{"compound": "the gas-phase reaction BH2(NMe2) → BH2 + NMe2", "method": "CCSD(T)//PBE0-D3(BJ)", "remark": "not checked against measurements", "BDE at 298 K [kJ/mol]": 553.9}
{"compound": "gas-phase reaction Mo(iPr)F5 → MoF5 + iPr", "method": "ωB97M-V//PBE0-D3(BJ)", "BDE at 298 K [kJ/mol]": 99.4, "ΔG (298 K, 1 bar) [kJ/mol]": 38, "ΔG (500 K, 1 bar) [kJ/mol]": -3, "ΔG (700 K, 1 bar) [kJ/mol]": -43}
{"compound": "the gas-phase reaction RuCp(allyl)(CO) → Ru(allyl)(CO) + Cp", "method": "PBE0-D3(BJ)", "remark": "not checked against measurements", "BDE at 298 K [kJ/mol]": 415.6, "molar reaction entropy Δ_rS_m at 298 K and 1 bar [J/(mol K)]": 227}
{"compound": "gas-phase reaction SiH3F → SiH3 + F", "method": "ωB97M-V//PBE0-D3(BJ)", "BDE at 298 K [kJ/mol]": 627.4, "ΔG (298 K, 1 bar) [kJ/mol]": 587, "ΔG (500 K, 1 bar) [kJ/mol]": 558, "ΔG (700 K, 1 bar) [kJ/mol]": 529}
{"compound": "gas-phase reaction AsCl2(OtBu) → AsCl2 + OtBu", "method": "ωB97M-V//PBE0-D3(BJ)", "remark": "not checked against measurements", "BDE at 298 K [kJ/mol]": 300.2, "ΔG (298 K, 1 bar) [kJ/mol]": 245, "ΔG (500 K, 1 bar) [kJ/mol]": 206, "ΔG (700 K, 1 bar) [kJ/mol]": 167}
{"compound": "gas-phase reaction Fe(C6H6)(cod) → Fe(cod) + C6H6", "system": "cod: 1,5-cyclooctadiene", "method": "ωB97M(2)//PBE0-D3(BJ)", "remark": "not checked against measurements; far from the other functionals; a ground state's spin is unsure", "BDE at 298 K [kJ/mol]": 427.8}
{"compound": "the gas-phase reaction SnMe3(OEt) → SnMe2(OEt) + Me", "method": "CCSD(T)//PBE0-D3(BJ)", "BDE at 298 K [kJ/mol]": 290.0}
{"compound": "gas-phase reaction SnMe3(SH) → SnMe3 + SH", "method": "PBE0-D3(BJ)", "remark": "not checked against measurements", "BDE at 298 K [kJ/mol]": 321.8, "molar reaction entropy Δ_rS_m at 298 K and 1 bar [J/(mol K)]": 139}
{"compound": "gas-phase reaction CoCp(cod) → CoCp + cod", "system": "cod: 1,5-cyclooctadiene", "method": "CCSD(T)//PBE0-D3(BJ)", "remark": "not checked against measurements; the program warned about an electronic state", "BDE at 298 K [kJ/mol]": 340.7}
{"compound": "gas-phase reaction Mo(MeCp)(CO)2(NO) → Mo(MeCp)(CO)2 + NO", "method": "ωB97M-V//PBE0-D3(BJ)", "remark": "not checked against measurements; unsure, as CCSD(T) disagrees; a ground state's spin is unsure", "BDE at 298 K [kJ/mol]": 303.2, "ΔG (298 K, 1 bar) [kJ/mol]": 252, "ΔG (500 K, 1 bar) [kJ/mol]": 215, "ΔG (700 K, 1 bar) [kJ/mol]": 178}
{"compound": "gas-phase reaction Zn(CH2SiMe3)Cl → ZnCl + CH2SiMe3", "method": "ωB97M(2)//PBE0-D3(BJ)", "remark": "the same calculation in ωB97M-V missed its lab check", "BDE at 298 K [kJ/mol]": 323.6}
{"compound": "the gas-phase reaction SiCl2(NMe2)2 → SiCl(NMe2)2 + Cl", "method": "r2SCAN-D4//PBE0-D3(BJ)", "BDE at 298 K [kJ/mol]": 464.3}
{"compound": "gas-phase reaction Mo(PF3)4 → Mo(PF3)3 + PF3", "method": "PBE0-D3(BJ)", "remark": "this method missed its lab check", "BDE at 298 K [kJ/mol]": 152.5, "molar reaction entropy Δ_rS_m at 298 K and 1 bar [J/(mol K)]": 168}
{"compound": "gas-phase reaction MgCp(OEt) → MgCp + OEt", "method": "CCSD(T)//PBE0-D3(BJ)", "remark": "not checked against measurements", "BDE at 298 K [kJ/mol]": 403.3}
{"compound": "the gas-phase reaction Zr(NMe2)3(dmp) → Zr(NMe2)3 + dmp", "system": "dmp: 3-dimethylaminopropyl", "method": "CCSD(T)//PBE0-D3(BJ)", "remark": "not checked against measurements", "BDE at 298 K [kJ/mol]": 345.4}
{"compound": "the gas-phase reaction CrO2(NMe2)2 → CrO2(NMe2) + NMe2", "method": "PBE0-D3(BJ)", "remark": "not checked against measurements", "BDE at 298 K [kJ/mol]": 216.8, "molar reaction entropy Δ_rS_m at 298 K and 1 bar [J/(mol K)]": 197}
{"compound": "the gas-phase reaction GeMe3(OSiH3) → GeMe3 + OSiH3", "method": "ωB97M-V//PBE0-D3(BJ)", "remark": "not checked against measurements", "BDE at 298 K [kJ/mol]": 464.3, "ΔG (298 K, 1 bar) [kJ/mol]": 417, "ΔG (500 K, 1 bar) [kJ/mol]": 382, "ΔG (700 K, 1 bar) [kJ/mol]": 348}
{"compound": "gas-phase reaction HfI3 → HfI2 + I", "method": "PBE0-D3(BJ)", "remark": "not checked against measurements", "BDE at 298 K [kJ/mol]": 358.7, "molar reaction entropy Δ_rS_m at 298 K and 1 bar [J/(mol K)]": 113}
{"compound": "the gas-phase reaction GeCl3(OCH2CF3) → GeCl3 + OCH2CF3", "method": "CCSD(T)//PBE0-D3(BJ)", "remark": "not checked against measurements", "BDE at 298 K [kJ/mol]": 371.3}
{"compound": "gas-phase reaction ZrPh(NMe2)3 → Zr(NMe2)3 + Ph", "method": "PBE0-D3(BJ)", "remark": "not checked against measurements", "BDE at 298 K [kJ/mol]": 343.0, "molar reaction entropy Δ_rS_m at 298 K and 1 bar [J/(mol K)]": 172}
{"compound": "the gas-phase reaction SiCl3Br → SiCl3 + Br", "method": "r2SCAN-D4//PBE0-D3(BJ)", "BDE at 298 K [kJ/mol]": 368.6}
{"compound": "the gas-phase reaction AuMe3(PMe3) → AuMe2(PMe3) + Me", "method": "ωB97M(2)//PBE0-D3(BJ)", "remark": "not checked against measurements", "BDE at 298 K [kJ/mol]": 252.8}
{"compound": "the gas-phase reaction InH2I → InH2 + I", "method": "r2SCAN-D4//PBE0-D3(BJ)", "remark": "not checked against measurements", "BDE at 298 K [kJ/mol]": 292.6}
{"compound": "gas-phase reaction SnMe(OMe)3 → SnMe(OMe)2 + OMe", "method": "r2SCAN-D4//PBE0-D3(BJ)", "remark": "not checked against measurements", "BDE at 298 K [kJ/mol]": 290.5}
{"compound": "gas-phase reaction SiMe3(OSiH3) → SiMe3 + OSiH3", "method": "ωB97M-V//PBE0-D3(BJ)", "remark": "not checked against measurements", "BDE at 298 K [kJ/mol]": 572.3, "ΔG (298 K, 1 bar) [kJ/mol]": 524, "ΔG (500 K, 1 bar) [kJ/mol]": 488, "ΔG (700 K, 1 bar) [kJ/mol]": 453}
{"compound": "gas-phase reaction SiF3(OSiH3) → SiF3 + OSiH3", "method": "ωB97M-V//PBE0-D3(BJ)", "remark": "not checked against measurements", "BDE at 298 K [kJ/mol]": 599.8, "ΔG (298 K, 1 bar) [kJ/mol]": 554, "ΔG (500 K, 1 bar) [kJ/mol]": 520, "ΔG (700 K, 1 bar) [kJ/mol]": 486}
{"compound": "gas-phase reaction ReCl4 → ReCl3 + Cl", "method": "ωB97M-V//PBE0-D3(BJ)", "remark": "a ground state's spin is unsure", "BDE at 298 K [kJ/mol]": 306.1, "ΔG (298 K, 1 bar) [kJ/mol]": 265, "ΔG (500 K, 1 bar) [kJ/mol]": 236, "ΔG (700 K, 1 bar) [kJ/mol]": 207}
{"compound": "gas-phase reaction Zr(OtBu)4 → Zr(OtBu)3 + OtBu", "method": "PBE0-D3(BJ)", "remark": "not checked against measurements", "BDE at 298 K [kJ/mol]": 467.5, "molar reaction entropy Δ_rS_m at 298 K and 1 bar [J/(mol K)]": 184}
{"compound": "gas-phase reaction TeMe(NCO) → TeMe + NCO", "method": "r2SCAN-D4//PBE0-D3(BJ)", "remark": "not checked against measurements; spin-orbit coupling is treated only roughly", "BDE at 298 K [kJ/mol]": 240.7}
{"compound": "the gas-phase reaction Ru(acac)2 → Ru(acac) + acac", "system": "acac: acetylacetonato", "method": "r2SCAN-D4//PBE0-D3(BJ)", "remark": "not checked against measurements; a ground state's spin is unsure", "BDE at 298 K [kJ/mol]": 461.9}
{"compound": "gas-phase reaction Te(NMe2) → Te + NMe2", "method": "ωB97M-V//PBE0-D3(BJ)", "remark": "not checked against measurements; spin-orbit coupling is treated only roughly", "BDE at 298 K [kJ/mol]": 181.6, "ΔG (298 K, 1 bar) [kJ/mol]": 143, "ΔG (500 K, 1 bar) [kJ/mol]": 116, "ΔG (700 K, 1 bar) [kJ/mol]": 89}
{"compound": "gas-phase reaction MgCp2 → MgCp + Cp", "method": "ωB97M(2)//PBE0-D3(BJ)", "remark": "not checked against measurements", "BDE at 298 K [kJ/mol]": 335.1}